Simulation summary

## strontium magnesium germanide Sr₅Mg₁₉Ge₁₂ (P-62m)
DFT (r2SCAN) results
formation energy: -0.47 eV per atom

## yttrium nickel copper phosphide Y₂Ni₄CuP₃ (P-4m2)
DFT (r2SCAN) results
mean Bader charge (Y): 1.76 e
mean Bader charge (Ni): -0.19 e
mean Bader charge (Cu): -0.13 e
mean Bader charge (P): -0.88 e